First-principles data

| Crystal | Symmetry | Case | Method | Remark | Result |
|---|---|---|---|---|---|
| Ta2N (tantalum nitride) | #164 | freestanding 0.98 nm (0001) film, atomic layers: 6, termination: Ta on N (both faces), unrelaxed first interlayer spacing: 1.26 Å, temperature: 300 K, current direction: [1-100] | RPBE on rescaled r2SCAN geometries | not checked against measurements | ballistic conductance divided by width (G_b/W) 7.39 G₀/nm; ballistic electrical conductance divided by cross-section area 0.580 ×10¹⁵ S/m²; ballistic conductance per area normalized to the bulk value 0.850; electrical conductivity normalized to the bulk value for the same constant relaxation time 0.707 |
| TaAs (tantalum arsenide) | #109 | freestanding 1.17 nm (001) film, 8-atomic-layer asymmetric slab, ordered H adsorption on the Ta-terminated top side at 8.4 × 10¹⁴ atoms/cm², 300 K, conduction along the low-conductance in-plane <100> axis | RPBE on rescaled r2SCAN geometries | not checked against measurements | ballistic conductance divided by width (G_b/W) 4.30 G₀/nm; ballistic electrical conductance divided by cross-section area 0.282 ×10¹⁵ S/m²; ballistic conductance per area normalized to the bulk value 6.96; electrical conductivity normalized to the bulk value for the same constant relaxation time 3.84 |
| HfN (hafnium nitride) | #225 | freestanding 0.23 nm (100) film, 1 atom thick, at 300 K, current in the [001] direction | r²SCAN | not checked against measurements; magnetic here, unlike the bulk, perhaps spuriously; functionals differ widely on its moments; another spin state competes | ballistic conductance divided by width (G_b/W) 1.59 G₀/nm; ballistic electrical conductance divided by cross-section area 0.548 ×10¹⁵ S/m²; ballistic conductance per area normalized to the bulk value 0.512; electrical conductivity normalized to the bulk value for the same constant relaxation time 0.344; percentage of ballistic conductance carried by majority-spin electrons 71 % |
| TiSi2 (titanium silicide) | #63 | freestanding 0.8 nm (110) film, 14 atomic planes thick, silicon outermost on each side, initially 0.40 Å from the silicon plane beneath, conduction along [1-10] at 300 K | r²SCAN | not checked against measurements | ballistic conductance per unit width at E − E_F = -0.2 eV 3.08 G₀/nm; ballistic conductance per unit width at E − E_F = -0.1 eV 3.50 G₀/nm; ballistic conductance per unit width at E − E_F = +0.1 eV 3.24 G₀/nm; ballistic conductance per unit width at E − E_F = +0.2 eV 2.45 G₀/nm |
| Mo3Si (molybdenum silicide) | #223 | freestanding 1.16 nm (100) film, slab of 9 atomic layers with two Mo/Si-terminated surfaces, conduction at 300 K along the in-plane <100> axis of higher conductivity | PBEsol on rescaled r2SCAN geometries | not checked against measurements | ballistic conductance per unit width at E − E_F = -0.2 eV 12.3 G₀/nm; ballistic conductance per unit width at E − E_F = -0.1 eV 11.8 G₀/nm; ballistic conductance per unit width at E − E_F = +0.1 eV 13.0 G₀/nm; ballistic conductance per unit width at E − E_F = +0.2 eV 13.4 G₀/nm |
| Co | P63/mmc | free-standing 2.98 nm thick (10-10) film, 28 atomic layers, both faces Co-terminated and cut 0.71 Å above the next layer, 300 K, current along [0001] | PBEsol | not checked against measurements; a lower magnetic state may have been missed | ballistic conductance divided by width (G_b/W) 42.5 G₀/nm; ballistic electrical conductance divided by cross-section area 1.11 ×10¹⁵ S/m²; ballistic conductance per area normalized to the bulk value 0.799; electrical conductivity normalized to the bulk value for the same constant relaxation time 0.677; percentage of ballistic conductance carried by majority-spin electrons 31 % |
| intermetallic Pt2Al3 | #164 | freestanding 1.9 nm (10-10) film, 16-atomic-layer slab, Al termination on both surfaces, 300 K, current ∥ [1-210] | RPBE on rescaled r2SCAN geometries | not checked against measurements | ballistic conductance per unit width at E − E_F = -0.2 eV 10.9 G₀/nm; ballistic conductance per unit width at E − E_F = -0.1 eV 10.2 G₀/nm; ballistic conductance per unit width at E − E_F = +0.1 eV 8.67 G₀/nm; ballistic conductance per unit width at E − E_F = +0.2 eV 9.17 G₀/nm |
| intermetallic Ru2Al3 | #139 | freestanding 2.86 nm (001) film, atomic layers: 20, termination: Al on Ru (both faces), unrelaxed first interlayer spacing: 1.26 Å, temperature: 300 K, current direction: [110] | r²SCAN | not checked against measurements | ballistic conductance per unit width at E − E_F = -0.2 eV 21.1 G₀/nm; ballistic conductance per unit width at E − E_F = -0.1 eV 19.4 G₀/nm; ballistic conductance per unit width at E − E_F = +0.1 eV 17.0 G₀/nm; ballistic conductance per unit width at E − E_F = +0.2 eV 15.9 G₀/nm |
| Re | #194 | freestanding 3.11 nm (10-10) film, thickness 26 atomic layers, two Re-terminated surfaces, each cut 0.80 Å above the underlying layer, T = 300 K, I ∥ [0001] | r²SCAN | not checked against measurements | ballistic conductance divided by width (G_b/W) 43.4 G₀/nm; ballistic electrical conductance divided by cross-section area 1.08 ×10¹⁵ S/m²; ballistic conductance per area normalized to the bulk value 0.716; electrical conductivity normalized to the bulk value for the same constant relaxation time 0.522 |
| CoSi (cobalt silicide) | #198 | freestanding 1.75 nm (100) film, thickness: 32 atomic layers, both terminations: Co/Si, cut 0.87 Å above the next Co/Si layer, top-face adsorbate: N (ordered, 5.2 atoms/nm²), T: 300 K, current: in-plane <100> axis of higher conductance | r²SCAN | not checked against measurements; magnetic here, unlike the bulk, perhaps spuriously; functionals differ widely on its moments | ballistic conductance per unit width at E − E_F = -0.2 eV 4.20 G₀/nm; ballistic conductance per unit width at E − E_F = -0.1 eV 2.66 G₀/nm; ballistic conductance per unit width at E − E_F = +0.1 eV 3.87 G₀/nm; ballistic conductance per unit width at E − E_F = +0.2 eV 4.10 G₀/nm |
| intermetallic Pd2Al3 | #164 | freestanding 0.8 nm (10-10) film, 7-atomic-layer slab, Al termination on both surfaces, 300 K, current ∥ [1-210] | r²SCAN | not checked against measurements | ballistic conductance divided by width (G_b/W) 4.32 G₀/nm; ballistic electrical conductance divided by cross-section area 0.416 ×10¹⁵ S/m²; ballistic conductance per area normalized to the bulk value 0.773; electrical conductivity normalized to the bulk value for the same constant relaxation time 0.561 |
| TaC (tantalum carbide) | #225 | freestanding 2.9 nm (100) film, conduction along [001] at 300 K, 13 atomic planes thick | PBEsol + non-self-consistent spin-orbit coupling on rescaled r2SCAN geometries | not checked against measurements | ballistic conductance divided by width (G_b/W) 33.5 G₀/nm; ballistic electrical conductance divided by cross-section area 0.900 ×10¹⁵ S/m²; ballistic conductance per area normalized to the bulk value 0.950; electrical conductivity normalized to the bulk value for the same constant relaxation time 0.848 |
| MoSi2 | I4/mmm | free-standing 0.59 nm thick (101) film, 6 atomic layers, both faces Si-terminated and cut 0.99 Å above the next Mo layer, with 7.4 N atoms/nm² adsorbed in an ordered layer on the top face, 300 K, current along [1-1-1] | PBEsol on rescaled r2SCAN geometries | not checked against measurements; partly reconstructed from the ideal cut; functionals differ widely on its moments | ballistic conductance per unit width at E − E_F = -0.2 eV 3.63 G₀/nm; ballistic conductance per unit width at E − E_F = -0.1 eV 3.36 G₀/nm; ballistic conductance per unit width at E − E_F = +0.1 eV 3.74 G₀/nm; ballistic conductance per unit width at E − E_F = +0.2 eV 3.72 G₀/nm |
| IrSi | Pnma | free-standing 1.25 nm thick (101) film, 18 atomic layers, both faces Ir-terminated and cut 0.21 Å above the next Si layer, 300 K, current along [010] | RPBE on rescaled r2SCAN geometries | not checked against measurements; functionals differ widely on its moments | ballistic conductance divided by width (G_b/W) 10.1 G₀/nm; ballistic electrical conductance divided by cross-section area 0.619 ×10¹⁵ S/m²; ballistic conductance per area normalized to the bulk value 0.916; electrical conductivity normalized to the bulk value for the same constant relaxation time 0.728 |
| Ag | #225 | freestanding 1.19 nm (111) film, thickness: 5 atomic layers, top-side adsorbate: ordered N at 6.9 atoms/nm², temperature: 300 K, transport direction: [1-21] | r²SCAN | not checked against measurements; magnetic here, unlike the bulk, perhaps spuriously; functionals differ widely on its moments; the adsorbed layer is unstable against desorbing as molecules | ballistic conductance per unit width at E − E_F = -0.2 eV 8.86 G₀/nm; ballistic conductance per unit width at E − E_F = -0.1 eV 8.75 G₀/nm; ballistic conductance per unit width at E − E_F = +0.1 eV 9.75 G₀/nm; ballistic conductance per unit width at E − E_F = +0.2 eV 9.17 G₀/nm |
| PdSi (palladium silicide) | #62 | freestanding 0.84 nm (100) film, atomic layers: 12, termination: Si on Pd (both faces), unrelaxed first interlayer spacing: 0.97 Å, temperature: 300 K, current direction: [001] | PBEsol on rescaled r2SCAN geometries | not checked against measurements | ballistic conductance per unit width at E − E_F = -0.2 eV 3.70 G₀/nm; ballistic conductance per unit width at E − E_F = -0.1 eV 3.22 G₀/nm; ballistic conductance per unit width at E − E_F = +0.1 eV 3.74 G₀/nm; ballistic conductance per unit width at E − E_F = +0.2 eV 4.31 G₀/nm |
| intermetallic TiAl | #123 | freestanding 2.31 nm (111) film, 10-atomic-layer film at 300 K, current flow parallel to [1-10], indexed in the four-atom cell setting | RPBE on rescaled r2SCAN geometries | not checked against measurements; a lower magnetic state may have been missed; functionals differ widely on its moments | ballistic conductance divided by width (G_b/W) 15.9 G₀/nm; ballistic electrical conductance divided by cross-section area 0.526 ×10¹⁵ S/m²; ballistic conductance per area normalized to the bulk value 0.625; electrical conductivity normalized to the bulk value for the same constant relaxation time 0.455; percentage of ballistic conductance carried by majority-spin electrons 51 % |
| Ti | P63/mmc | free-standing 1.78 nm thick (10-10) film, 14 atomic layers, both faces Ti-terminated and cut 0.85 Å above the next layer, 300 K, current along [1-210] | PBEsol on rescaled r2SCAN geometries | not checked against measurements; functionals differ widely on its moments | ballistic conductance per unit width at E − E_F = -0.2 eV 13.1 G₀/nm; ballistic conductance per unit width at E − E_F = -0.1 eV 15.0 G₀/nm; ballistic conductance per unit width at E − E_F = +0.1 eV 17.9 G₀/nm; ballistic conductance per unit width at E − E_F = +0.2 eV 22.6 G₀/nm |
| TaSi2 (tantalum silicide) | #180 | freestanding 0.22 nm (0001) film, 1 atom thick, at 300 K, current in the [10-10] direction | PBEsol on rescaled r2SCAN geometries | not checked against measurements; the relaxation wasn't fully converged | ballistic conductance per unit width at E − E_F = -0.2 eV 5.54 G₀/nm; ballistic conductance per unit width at E − E_F = -0.1 eV 6.57 G₀/nm; ballistic conductance per unit width at E − E_F = +0.1 eV 5.75 G₀/nm; ballistic conductance per unit width at E − E_F = +0.2 eV 4.79 G₀/nm |
| Ni | #225 | freestanding 1.1 nm (110) film, conduction along [001] at 300 K, 9 atomic planes thick | PBEsol | not checked against measurements | ballistic conductance per unit width at E − E_F = -0.2 eV 16.4 G₀/nm; ballistic conductance per unit width at E − E_F = -0.1 eV 17.8 G₀/nm; ballistic conductance per unit width at E − E_F = +0.1 eV 20.2 G₀/nm; ballistic conductance per unit width at E − E_F = +0.2 eV 17.9 G₀/nm |
| intermetallic ScAl | #221 | freestanding 0.24 nm (110) film, 1 atom thick, at 300 K, current in the [1-10] direction | PBEsol on rescaled r2SCAN geometries | not checked against measurements; the relaxation wasn't fully converged | ballistic conductance divided by width (G_b/W) 1.95 G₀/nm; ballistic electrical conductance divided by cross-section area 0.637 ×10¹⁵ S/m²; ballistic conductance per area normalized to the bulk value 1.67; electrical conductivity normalized to the bulk value for the same constant relaxation time 0.836; percentage of ballistic conductance carried by majority-spin electrons 59 % |
| OsSi (osmium silicide) | #221 | freestanding 0.76 nm (111) film, 9-atomic-layer slab, Si termination on both surfaces, 300 K, current ∥ [10-1] | RPBE on rescaled r2SCAN geometries | not checked against measurements | ballistic conductance per unit width at E − E_F = -0.2 eV 7.93 G₀/nm; ballistic conductance per unit width at E − E_F = -0.1 eV 6.83 G₀/nm; ballistic conductance per unit width at E − E_F = +0.1 eV 5.19 G₀/nm; ballistic conductance per unit width at E − E_F = +0.2 eV 3.99 G₀/nm |
| Ta2Si (tantalum silicide) | #140 | freestanding 1.03 nm (100) film, 10-atomic-layer slab, Si termination on both surfaces, 300 K, current ∥ [010] | RPBE on rescaled r2SCAN geometries | not checked against measurements | ballistic conductance per unit width at E − E_F = -0.2 eV 4.82 G₀/nm; ballistic conductance per unit width at E − E_F = -0.1 eV 4.20 G₀/nm; ballistic conductance per unit width at E − E_F = +0.1 eV 4.22 G₀/nm; ballistic conductance per unit width at E − E_F = +0.2 eV 5.69 G₀/nm |
| W | #229 | freestanding 0.46 nm (111) film, conduction along [10-1] at 300 K, 5 atomic planes thick | RPBE on rescaled r2SCAN geometries | not checked against measurements; very sensitive to the Fermi level | ballistic conductance per unit width at E − E_F = +0.1 eV 1.62 G₀/nm |
| Au | #225 | freestanding 1.19 nm (111) film, thickness: 5 atomic layers, top-side adsorbate: ordered N at 6.8 atoms/nm², temperature: 300 K, transport direction: [1-21] | PBEsol + non-self-consistent spin-orbit coupling on rescaled r2SCAN geometries | not checked against measurements | ballistic conductance divided by width (G_b/W) 8.77 G₀/nm; ballistic electrical conductance divided by cross-section area 0.577 ×10¹⁵ S/m²; ballistic conductance per area normalized to the bulk value 0.653; electrical conductivity normalized to the bulk value for the same constant relaxation time 0.416; fraction of the adsorbate-free film's ballistic conductance along the same lattice direction 0.657 |
| WC (tungsten carbide) | #187 | freestanding 0.71 nm (0001) film, thickness 5 atomic layers, two W-terminated surfaces, plus an ordered top-side F adlayer, areal density 6.8 at./nm², T = 300 K, I ∥ [1-100] | RPBE on rescaled r2SCAN geometries | not checked against measurements | ballistic conductance per unit width at E − E_F = -0.2 eV 4.42 G₀/nm; ballistic conductance per unit width at E − E_F = -0.1 eV 4.75 G₀/nm; ballistic conductance per unit width at E − E_F = +0.1 eV 5.43 G₀/nm; ballistic conductance per unit width at E − E_F = +0.2 eV 4.55 G₀/nm |
| PtAl2 | Fm-3m | free-standing 1.08 nm thick (100) film, 7 atomic layers, both faces Al-terminated, 300 K, current along [001] | PBEsol on rescaled r2SCAN geometries | not checked against measurements | ballistic conductance per unit width at E − E_F = -0.2 eV 11.0 G₀/nm; ballistic conductance per unit width at E − E_F = -0.1 eV 11.0 G₀/nm; ballistic conductance per unit width at E − E_F = +0.1 eV 9.66 G₀/nm; ballistic conductance per unit width at E − E_F = +0.2 eV 10.8 G₀/nm |
| intermetallic CuAl2 | #140 | freestanding 3.11 nm (110) film, [1-1-1] transport at 300 K, 29-atomic-layer slab with two Al-terminated surfaces, each cleaved 1.35 Å above the underlying Al layer, top side carrying an ordered H adlayer of 4.9 × 10¹⁴ atoms/cm² | RPBE on rescaled r2SCAN geometries | not checked against measurements | ballistic conductance divided by width (G_b/W) 28.0 G₀/nm; ballistic electrical conductance divided by cross-section area 0.685 ×10¹⁵ S/m²; ballistic conductance per area normalized to the bulk value 0.705; electrical conductivity normalized to the bulk value for the same constant relaxation time 0.530; fraction of the adsorbate-free film's ballistic conductance along the same lattice direction 0.854 |
| intermetallic Al3Zr | #139 | freestanding 0.83 nm (101) film, D0_23 structure, 17-layer slab, both surfaces Al-terminated, cut plane 0.49 Å above the next Al layer, T = 300 K, current along [010] | PBEsol + non-self-consistent spin-orbit coupling on rescaled r2SCAN geometries | not checked against measurements | ballistic conductance divided by width (G_b/W) 4.12 G₀/nm; ballistic electrical conductance divided by cross-section area 0.387 ×10¹⁵ S/m²; ballistic conductance per area normalized to the bulk value 0.876; electrical conductivity normalized to the bulk value for the same constant relaxation time 0.399 |
| PtAl | P213 | free-standing 1.22 nm thick (100) film, 10 atomic layers, both faces Al/Pt-terminated and cut 0.92 Å above the next Al/Pt layer, with 4.2 O atoms/nm² adsorbed in an ordered layer on the top face, 300 K, current along the less conductive in-plane <100> axis | RPBE on rescaled r2SCAN geometries | not checked against measurements | ballistic conductance divided by width (G_b/W) 3.79 G₀/nm; ballistic electrical conductance divided by cross-section area 0.238 ×10¹⁵ S/m²; ballistic conductance per area normalized to the bulk value 1.03; electrical conductivity normalized to the bulk value for the same constant relaxation time 0.819; fraction of the adsorbate-free film's ballistic conductance along the same lattice direction 0.743 |
| MoP (molybdenum phosphide) | #187 | freestanding 3.02 nm (0001) film, thickness 19 atomic layers, two Mo-terminated surfaces, plus an ordered top-side F adlayer, areal density 5.5 at./nm², T = 300 K, I ∥ [1-100] | r²SCAN | not checked against measurements | ballistic conductance divided by width (G_b/W) 22.0 G₀/nm; ballistic electrical conductance divided by cross-section area 0.564 ×10¹⁵ S/m²; ballistic conductance per area normalized to the bulk value 0.951; electrical conductivity normalized to the bulk value for the same constant relaxation time 0.619; fraction of the adsorbate-free film's ballistic conductance along the same lattice direction 0.973 |
| intermetallic Os2Al3 | #139 | freestanding 2.2 nm (110) film, conduction along [1-10] at 300 K, 10 atomic planes thick | PBEsol + non-self-consistent spin-orbit coupling on rescaled r2SCAN geometries | not checked against measurements | ballistic conductance per unit width at E − E_F = -0.2 eV 14.5 G₀/nm; ballistic conductance per unit width at E − E_F = -0.1 eV 14.8 G₀/nm; ballistic conductance per unit width at E − E_F = +0.1 eV 11.2 G₀/nm; ballistic conductance per unit width at E − E_F = +0.2 eV 9.00 G₀/nm |